{"formula": "Bi-I", "case": "aluminum on a lattice site, 1/32 substitution", "xc": "hybrid DFT (HSE06)", "remark": "doubtful", "near-Fermi-level density of states (DOS, window half-width ≈ 0.4 eV) [states/eV per atom]": 0.189}
{"formula": "Ni3CuO", "sg": "Pm-3m, No. 221", "case": "silver substitutional on copper, 1/8 substitution", "xc": "hybrid DFT (HSE06)", "remark": "doubtful: the cell isn't fully relaxed", "near-Fermi-level density of states (DOS, window half-width ≈ 0.4 eV) [states/eV per atom]": 0.454}
{"formula": "TiSn3S7Te", "sg": "P3m1, No. 156", "case": "chlorine substitutional on sulfur (site 2 of 7), 1/21 substitution", "xc": "DFT (r2SCAN)", "near-Fermi-level density of states (DOS, window half-width ≈ 0.4 eV) [states/eV per atom]": 0.364}
{"formula": "Co2HfSi2", "sg": "I4/mmm", "case": "Cu substituting for Co, 1 in 10", "xc": "vdW-DF2", "near-Fermi-level density of states (DOS, window half-width ≈ 0.4 eV) [states/eV per atom]": 0.647}
{"formula": "LaNiSiN", "sg": "P4/nmm, No. 129", "case": "neutral lanthanum vacancy, supercell of 32 atoms", "xc": "hybrid DFT (HSE06)", "near-Fermi-level density of states (DOS, window half-width ≈ 0.4 eV) [states/eV per atom]": 0.311}
{"formula": "PtNi6", "sg": "R-3, No. 148", "xc": "DFT (LDA)", "near-Fermi-level density of states (DOS, window half-width ≈ 0.4 eV) [states/eV per atom]": 1.625, "spin polarisation near the Fermi level [%]": -51.23, "maximum atom-resolved spin moment [Bohr magnetons]": 0.611}
{"formula": "ZrAuCu4", "sg": "F-43m", "case": "neutral Cu-on-Zr antisite, 24-atom cell", "xc": "DFT (r2SCAN)", "near-Fermi-level density of states (DOS, window half-width ≈ 0.4 eV) [states/eV per atom]": 0.441}
{"formula": "Ti3Co4Al", "sg": "P4/mmm, No. 123", "case": "lead substitutional on aluminum, 1/4 substitution", "xc": "v2-sregTM", "near-Fermi-level density of states (DOS, window half-width ≈ 0.4 eV) [states/eV per atom]": 0.496, "spin polarisation near the Fermi level [%]": 76.14, "total spin moment per cell [Bohr magnetons]": 12.85, "maximum atom-resolved spin moment [Bohr magnetons]": 1.040}